DFT results

Task: estimate the harmonic transition-state theory on optB88-vdW//rev-vdW-DF2 result for the reaction CHNH2* → CHNH* + H* on Ru(10-15) (remark: the same calculation in rev-vdW-DF2 missed its lab check on barriers).
Answer: log10 of the forward rate constant in s⁻¹ at 200 °C 6.2, log10 of the forward rate constant in s⁻¹ at 300 °C 7.4, log10 of the forward rate constant in s⁻¹ at 400 °C 8.2 and log10 of the backward rate constant in site⁻¹ s⁻¹ at 300 °C and unit coverages 0.8

Task: estimate the harmonic transition-state theory on RPBE//rev-vdW-DF2 result for the reaction Sc(MeCp)* + H* → Sc* + MeCpH* on Al/Sc-terminated Al3Sc(111) (MeCpH: 1-methylcyclopentadiene) (remark: only an estimate, as no saddle converged).
Answer: base-10 logarithm of the per-site forward rate constant in s⁻¹ at 200 °C and unit coverages -21.9, base-10 logarithm of the per-site forward rate constant in s⁻¹ at 300 °C and unit coverages -16.0, base-10 logarithm of the per-site forward rate constant in s⁻¹ at 400 °C and unit coverages -11.9 and log10 of the backward rate constant in site⁻¹ s⁻¹ at 300 °C and unit coverages 6.9

Task: estimate the harmonic transition-state theory on optB88-vdW//rev-vdW-DF2 result for the reaction Al(CH3)3Br* + MoO2Br* → Al(CH3)2Br* + MoO2(CH3)Br* on Mo(111) (remark: the same calculation in rev-vdW-DF2 missed its lab check on barriers; close to its periodic image, so may depend on the cell's size; only an estimate, as no saddle converged; further bonds break past the saddle).
Answer: base-10 logarithm of the per-site forward rate constant in s⁻¹ at 200 °C and unit coverages 8.6, base-10 logarithm of the per-site forward rate constant in s⁻¹ at 300 °C and unit coverages 9.2, base-10 logarithm of the per-site forward rate constant in s⁻¹ at 400 °C and unit coverages 9.7 and log10 of the backward rate constant in site⁻¹ s⁻¹ at 300 °C and unit coverages -0.5

Task: estimate the harmonic transition-state theory on optB88-vdW//rev-vdW-DF2 result for the dissociation step *CCO → *CO + *C on the (211) facet of Ir (remark: the same calculation in rev-vdW-DF2 missed its lab check on barriers).
Answer: log10 of the forward rate constant in s⁻¹ at 200 °C 10.0, log10 of the forward rate constant in s⁻¹ at 300 °C 10.6, log10 of the forward rate constant in s⁻¹ at 400 °C 11.0 and log10 of the backward rate constant in site⁻¹ s⁻¹ at 300 °C and unit coverages 0.0